Tl2Ge6S7 [Cm] / vdW-DF3-opt2 / energy cost of exfoliation per unit area (ΔE<sub>exf</sub>) 19.8 meV/Å²
tetragonal Na<sub>2</sub>LiCN<sub>2</sub> [No. 129] / r2SCAN+rVV10 / energy cost of exfoliation per unit area (ΔE<sub>exf</sub>) 32.9 meV/Å² / exfoliation energy without dispersion correction 28.3 meV/Å²